DFT results

C vacancy with added 2 H near the interface of SiO2 on the polar faces of 4H-SiC, 3.8 Å into the 4H-SiC from interface 1, the Si face, (0001), of 4H-SiC against SiO2 by DFT-HSE06 (remark: one site in one model; not checked against measurements) → E_bind(2 H) referenced to free atoms, positive for binding, q = +2 for both initial and final states 4.86 eV, E_bind(2 H) referenced to free atoms, positive for binding, q = +1 for both initial and final states 4.87 eV, E_bind(2 H) referenced to free atoms, positive for binding, q = 0 for both initial and final states 4.92 eV, E_bind(2 H) referenced to free atoms, positive for binding, q = -1 for both initial and final states 4.57 eV, E_bind(2 H) referenced to free atoms, positive for binding, q = -2 for both initial and final states 4.29 eV, binding energy (positive if bound) relative to 2 free H atoms (Fermi level at the VBM of 4H-SiC) 4.86 eV
an N vacancy with added 2 H near the interface of Al2O3 on GaN(0001), 0.9 Å into the GaN from interface 2, the N face, (000-1), of GaN against Al2O3 by HISS (remark: one site in one model; includes a wider rearrangement of the stack; the defect moves or rebonds away from this site; an unsure charge correction; not checked against measurements) → E_bind(2 H) referenced to free atoms, positive for binding, q = +3 for both initial and final states 5.85 eV
an O vacancy with added 2 H near the interface of monoclinic HfO2(001) on amorphous SiO2, 6.2 Å into the amorphous SiO2 from interface 1 by DFT-r2SCAN (remark: one site in one model; includes a wider rearrangement of the stack; its depth differs with its charge; not checked against measurements) → E_bind(2 H) referenced to free atoms, positive for binding, q = +2 for both initial and final states 5.09 eV
an O vacancy with added 2 H near the interface of amorphous La2O3 on amorphous HfO2, 0.5 Å into the amorphous HfO2 from interface 1 by DFT-r2SCAN (remark: one site in one model; a lower structure may be missing; includes a wider rearrangement of the stack; not checked against measurements) → E_bind(2 H) referenced to free atoms, positive for binding, q = +2 for both initial and final states 5.62 eV, energy required to remove 2 H as free atoms, with EF at the mid-gap of amorphous La2O3 5.62 eV
V_O carrying 2 extra H atoms near the amorphous HfO2/single-layer MoS2 interface, 1.1 Å into the amorphous HfO2 from interface 1 by HISS (remark: one site in one model; the defect moves or rebonds away from this site; a lower structure may be missing; the passivant doesn't stay bonded at the defect; not checked against measurements) → binding energy (positive if bound) relative to 2 free H atoms (Fermi level at the VBM of monolayer MoS2) 8.78 eV, binding energy (positive if bound) relative to 2 free H atoms (Fermi level at mid-gap of monolayer MoS2) 6.64 eV, binding energy (positive if bound) relative to 2 free H atoms (Fermi level at the CBM of monolayer MoS2) 4.50 eV
Si vacancy with added 2 H near the interface of pseudomorphic Si0.5Ge0.5 on Si(001), 3.4 Å into the Si from interface 1 by DFT-r2SCAN (remark: one site in one model; the defect moves or rebonds away from this site; not checked against measurements) → E_bind(2 H) referenced to free atoms, positive for binding, q = -1 for both initial and final states 6.00 eV
an O vacancy with added 2 H near the interface of amorphous Al2O3 on SnO(001), 2.7 Å into the SnO from interface 1 by r2SCAN+rVV10 (remark: one site in one model; includes a wider rearrangement of the stack; the passivant doesn't stay bonded at the defect; not checked against measurements) → E_bind(2 H) referenced to free atoms, positive for binding, q = +1 for both initial and final states 4.51 eV
O vacancy with added 2 H near the interface of HfO2/SiO2 on Si(001) (model 2), 0.0 Å into the Si from interface 1, the upper (001) face of Si against SiO2 by HISS (remark: one site in one model; not checked against measurements) → E_bind(2 H) referenced to free atoms, positive for binding, q = 0 for both initial and final states 4.92 eV, binding energy of 2 H atoms with respect to free atoms, positive for bound, Fermi level at the Si valence-band edge 4.92 eV, binding energy w.r.t. 2 gas-phase H atoms (positive when bound), mid-gap Fermi level of Si 4.92 eV, energy released on binding 2 free H atoms, EF = E_CBM of Si 4.92 eV
Si vacancy with added 2 H near the interface of HfO2/SiO2 on Si0.75Ge0.25(001) strained to Si, 3.1 Å into the Si0.75Ge0.25 from interface 1, the upper (001) face of Si0.75Ge0.25 against SiO2 by DFT-r2SCAN (remark: one site in one model; not checked against measurements) → E_bind(2 H) referenced to free atoms, positive for binding, q = 0 for both initial and final states 6.48 eV, energy to remove 2 H atoms to the free-atom limit, Fermi level at the top of the Si0.75Ge0.25 valence band 6.48 eV
O vacancy decorated with 2 H atoms near the amorphous HfO2/amorphous Al2O3 interface, 0.1 Å into the amorphous Al2O3 from interface 1 by DFT-HSE06 (remark: one site in one model; a lower structure may be missing; the passivant doesn't stay bonded at the defect; includes a wider rearrangement of the stack; not checked against measurements) → −ΔE for the capture of 2 free H atoms, EF at the VBM of a-HfO2 10.70 eV, energy required to remove 2 H as free atoms, with EF at the mid-gap of amorphous HfO2 5.15 eV
O vacancy with 2 H atoms added near the interface between amorphous Al2O3 and β-Ga2O3(-201), 3.3 Å into the β-Ga2O3 from interface 1 by DFT-HSE06 (remark: one site in one model; includes a wider rearrangement of the stack; its depth differs with its charge; not checked against measurements) → E_bind(2 H) referenced to free atoms, positive for binding, q = +2 for both initial and final states 5.81 eV, binding energy (positive if bound) relative to 2 free H atoms (Fermi level at mid-gap of β-Ga2O3) 5.81 eV
O vacancy with 2 added H near the a-SiO2/a-InGaZnO4 interface (model 2), 0.4 Å into the amorphous SiO2 from interface 1 by DFT-HSE06 (remark: one site in one model; includes a wider rearrangement of the stack; an unsure charge correction; not checked against measurements) → E_bind(2 H) referenced to free atoms, positive for binding, q = +2 for both initial and final states 6.96 eV
N vacancy with added 2 H near the interface of pseudomorphic Al0.25Ga0.75N on GaN(0001), 1.6 Å into the GaN from interface 1, the Ga face, (0001), of GaN against Al0.25Ga0.75N by DFT-HSE06 (remark: one site in one model; not checked against measurements) → E_bind(2 H) referenced to free atoms, positive for binding, q = +1 for both initial and final states 4.17 eV, E_bind(2 H) referenced to free atoms, positive for binding, q = 0 for both initial and final states 3.87 eV, E_bind(2 H) referenced to free atoms, positive for binding, q = -1 for both initial and final states 3.86 eV, Eb(2 H), free-atom reference, positive if bound, EF = E_VBM + Eg/2 of GaN 4.17 eV, binding energy relative to 2 free H atoms (positive if bound), Fermi level at the CBM of GaN 3.97 eV